tetragonal PdNi2In (I-4m2, #119) by SevenNet-l3i5 (machine-learned potential) (remark: without LO-TO splitting) => top zone-centre optical mode 209 cm^-1
cubic Ni2CuSn (F-43m, #216) by PET-OMat-S (machine-learned potential) (remark: without LO-TO splitting) => top zone-centre optical mode 218 cm^-1